DFT results

Q: What does RPBE//rev-vdW-DF2 give for CHCHCHCCCHO adsorbed on Ru(10-11) (remark: the same calculation in rev-vdW-DF2 missed its lab check)?
A: The formation energy (against CH4(g), H2O(g) and H2(g)) is 7.35 eV.

Task: estimate the r²SCAN+rVV10//rev-vdW-DF2 result for NH$_2$NH* on O-precovered Mo(110), 8.0 O nm⁻² (A = 1.12 nm²) (remark: the same calculation in rev-vdW-DF2 missed its lab check on clean surfaces).
Answer: formation energy (against NH3(g) and H2(g)) -0.13 eV and change in adsorption energy from the clean surface (positive if weaker) 0.22 eV

Q: What does DFT-HSE06 give for a self-trapped hole center in the peroxide configuration (q = +2) in a low-density (5.24 g/cm³) a-InGaZnO$_4$ model (within a few Å of an O site at E$_V$, original In–O bond distances 2.06/2.08/2.09 Å, E$_F$ = E$_C$, relative to the defect-free film) (remark: a learned potential made the glass; not checked against measurements, and a related check on crystals missed; one site in one model; includes a lasting rearrangement of the glass)?
A: The formation energy (charge +2) is 3.16 eV.

Q: What does RPBE//rev-vdW-DF2 give for the CH$_2$CHC(O)CHCHC/Rh(211) adsorption system (remark: the same calculation in rev-vdW-DF2 missed its lab check)?
A: The formation energy (against CH4(g), H2O(g) and H2(g)) is 7.84 eV.